DFT results

formula	space group	case	method	remark	result
monoclinic HfO2	P21/c	Zr on Hf's site next to interstitial N, charge 0, spin 1/2, about C1 symmetry, nucleus: O with 3 Hf at 2.15 to 2.24 Å and 1 Zr at 2.27 Å, 2.76 Å from the atom with the most spin	r2SCAN on HSE06 geometries	this charge is never the stable one; in a test radical the isotropic part was over 25% off the all-electron value	isotropic ¹⁷O hyperfine coupling a -16.4 MHz; axial ¹⁷O hyperfine coupling b (A∥ = a + 2b) -5.46 MHz
alpha-Al2O3	R-3c	Zn on Al's site next to Zr on Al's site, charge +1, spin 1/2, about C1 symmetry, nucleus: O with 3 Al at 1.86 to 2.02 Å, with the most spin	DD-PBE0 on HSE06 geometries	-	isotropic ¹⁷O hyperfine coupling a -54.2 MHz; axial ¹⁷O hyperfine coupling b (A∥ = a + 2b) -115 MHz; quadrupole coupling eQVzz/h of ¹⁷O -12.8 MHz; net spin on the atom (in its Voronoi cell) 0.729 electrons
ordered Hf0.5Zr0.5O2	Pc, no. 7	lanthanum–tantalum defect pair (La_Hf–Ta_Hf), polar orthorhombic phase, Hf and Zr in alternate (001) planes, charge -1, spin 1/2, about C1 symmetry, nucleus: O with 1 Ta at 1.97 Å, 1 Zr at 2.08 Å and 1 La at 2.40 Å, 1.97 Å from the atom with the most spin	r2SCAN on HSE06 geometries	in a test radical the isotropic part was over 25% off the all-electron value	isotropic ¹⁷O hyperfine coupling a -0.43 MHz; axial ¹⁷O hyperfine coupling b (A∥ = a + 2b) -4.20 MHz
anatase TiO2	I41/amd	N on O's site next to N on O's site, charge -1, spin 1/2, about C1 symmetry, nucleus: O with 3 Ti at 1.89 to 2.02 Å, 2.8 Å from the atom with the most spin	DD-PBE0 on HSE06 geometries	this charge is never the stable one	isotropic ¹⁷O hyperfine coupling a -8.54 MHz; axial ¹⁷O hyperfine coupling b (A∥ = a + 2b) -3.55 MHz; quadrupole coupling eQVzz/h of ¹⁷O -0.90 MHz; net spin on the atom (in its Voronoi cell) 0.021 electrons
monoclinic ZrO2	P21/c, no. 14	calcium–vacancy defect pair (Ca_Zr–V_O), charge +1, spin 1/2, on the O site with 3 Zr at a mean 2.09 Å, about C1 symmetry, nucleus: O with 3 Zr at 2.03 to 2.17 Å, 2.96 Å from the atom with the most spin	HSE06	this charge is never the stable one	isotropic ¹⁷O hyperfine coupling a -2.90 MHz; axial ¹⁷O hyperfine coupling b (A∥ = a + 2b) -3.63 MHz; quadrupole coupling eQVzz/h of ¹⁷O -0.87 MHz; field-gradient asymmetry η 0.68; net spin on the atom (in its Voronoi cell) 0.019 electrons; net s spin on the atom (in its PAW sphere) 0.001 electrons
MgO	Fm-3m	Ti on Mg's site next to a vacancy of O, charge +1, spin 1/2, about C2v symmetry, nucleus: O with 6 Mg at 2.09 to 2.11 Å, 4.67 Å from the atom with the most spin, mean of 2 alike	r2SCAN on HSE06 geometries	in a test radical the isotropic part was over 25% off the all-electron value	isotropic ¹⁷O hyperfine coupling a 2.76 MHz; axial ¹⁷O hyperfine coupling b (A∥ = a + 2b) 0.23 MHz
β-Ga2O3	C2/m, no. 12	gallium-site iridium (Ir_Ga), charge +1, spin 1/2, on the Ga site with 6 O at a mean 2.00 Å, about Cs symmetry, nucleus: O with 2 Ga at 1.86 to 1.98 Å and 1 Ir at 1.99 Å, 1.99 Å from the atom with the most spin, mean of 2 alike	DD-PBE0 on HSE06 geometries	-	isotropic ¹⁷O hyperfine coupling a -5.70 MHz; axial ¹⁷O hyperfine coupling b (A∥ = a + 2b) -7.16 MHz; quadrupole coupling eQVzz/h of ¹⁷O 6.12 MHz; net spin on the atom (in its Voronoi cell) 0.037 electrons
α-quartz GeO2	-	aluminum–aluminum defect pair (Al_Ge–Al_Ge), charge -1, spin 1/2, about C1 symmetry, nucleus: O with 1 Ge at 1.70 Å and 1 Al at 1.72 Å, 2.88 Å from the atom with the most spin	HSE06	-	isotropic ¹⁷O hyperfine coupling a -0.47 MHz; axial ¹⁷O hyperfine coupling b (A∥ = a + 2b) -5.13 MHz; quadrupole coupling eQVzz/h of ¹⁷O -6.17 MHz; field-gradient asymmetry η 0.35; net spin on the atom (in its Voronoi cell) 0.027 electrons; net p spin on the atom (in its PAW sphere) 0.025 electrons
alpha-quartz SiO2	-	carbon–zirconium defect pair (C_Si–Zr_Si), charge +1, spin 1/2, about C1 symmetry, nucleus: O with 1 C at 1.30 Å and 1 Si at 1.69 Å, 2.74 Å from the atom with the most spin	PBEsol on HSE06 geometries	-	isotropic ¹⁷O hyperfine coupling a -9.10 MHz; axial ¹⁷O hyperfine coupling b (A∥ = a + 2b) -2.85 MHz; quadrupole coupling eQVzz/h of ¹⁷O -8.33 MHz; net spin on the atom (in its Voronoi cell) 0.017 electrons
hafnon (HfSiO4)	-	aluminum–titanium defect pair (Al_Si–Ti_Hf), charge +1, spin 1, about C1 symmetry, nucleus: O with 1 Si at 1.62 Å and 2 Hf at 2.11 to 2.35 Å, 2.71 Å from the atom with the most spin	HSE06	-	isotropic ¹⁷O hyperfine coupling a -3.54 MHz; axial ¹⁷O hyperfine coupling b (A∥ = a + 2b) -4.15 MHz; quadrupole coupling eQVzz/h of ¹⁷O 3.13 MHz; field-gradient asymmetry η 0.74; net spin on the atom (in its Voronoi cell) 0.044 electrons; net s spin on the atom (in its PAW sphere) 0.001 electrons
bixbyite In2O3	Ia-3	C on O's site next to Ti on In's site, charge +2, spin 1/2, on the In site with 6 O at a mean 2.19 Å, about C1 symmetry, nucleus: O with 4 In at 2.11 to 2.25 Å, 3.45 Å from the atom with the most spin	PBEsol on HSE06 geometries	-	isotropic ¹⁷O hyperfine coupling a -8.77 MHz; axial ¹⁷O hyperfine coupling b (A∥ = a + 2b) -4.06 MHz; quadrupole coupling eQVzz/h of ¹⁷O 1.68 MHz; net spin on the atom (in its Voronoi cell) 0.027 electrons
hexagonal La2O3	P-3m1, no. 164	fluorine–strontium defect pair (F_O–Sr_La), charge +1, spin 1/2, on the O site with 6 La at a mean 2.73 Å, about C1 symmetry, nucleus: O with 3 La at 2.34 to 2.49 Å and 1 Sr at 2.43 Å, 3.06 Å from the atom with the most spin	PBEsol on HSE06 geometries	a lower, rearranged state exists	isotropic ¹⁷O hyperfine coupling a -4.42 MHz; axial ¹⁷O hyperfine coupling b (A∥ = a + 2b) -14.4 MHz; quadrupole coupling eQVzz/h of ¹⁷O -2.07 MHz; net spin on the atom (in its Voronoi cell) 0.096 electrons